Computed values

At the r²SCAN+rVV10 level, a free-standing (010) film of 6 cation layers cut from antipolar orthorhombic (Pbca) HfO2 (indexed on a 10.0 × 5.2 × 5.0 Å cell, with 2 HF taken up on each face per 50 Å² cell) (remark: not checked against measurements) shows a mean surface M–(μ_2-OH) distance of 2.17 angstrom and an average Bader charge per surface OH group with 2 cation neighbors of -0.65 e.